Simulation summary

crystal, case, theory, remark, result
"SiH₂I₂ on CH₂CHCH₂-precovered (2.9 nm⁻²) Ni-terminated δ-Ni₂Si(100), b<a<c", 1.05 nm² of surface per periodic cell, RPBE//rev-vdW-DF2, "the same calculation in rev-vdW-DF2 missed its lab check on clean surfaces; the layer rearranges into a higher form than its reference, and a lower one may exist; it may split as it lands", energy of adsorption (negative = exothermic) -0.05 eV
intermediate of the gas-phase silylation Rh(EtCp)(cod) + SiH4 → Rh(SiH3)(cod) + EtCpH, "singlet, whose only reacting bonds are the old Rh-C and the new Rh-Si; EtCpH: 1-ethylcyclopentadiene, cod: 1,5-cyclooctadiene", PBE0-D3(BJ)//ωB97X-D3(BJ), not checked against measurements, relative enthalpy at 298 K (vs. separated reactants) 12.1 kJ mol⁻¹